First-principles data

| formula | system | theory | remark | ¹¹⁵In quadrupolar coupling constant C_Q [MHz] |
|---|---|---|---|---|
| amorphous InGaZnO4 (cooled at 3 K/ps) | In atom (bonded to 5 O; to 6 O without the defect; 2.47 Å from the defect) at an O vacancy (charge +2; the missing O was bonded to 1 In and 2 Ga; nearest metals Ga at 2.2 Å, In at 2.5 Å, Ga at 2.7 Å, Ga at 3.2 Å and In at 3.7 Å) | LAK on r²SCAN geometries | such values missed their lab check, which had only other elements; a learned potential made the glass; includes a lasting rearrangement of the glass | 186 |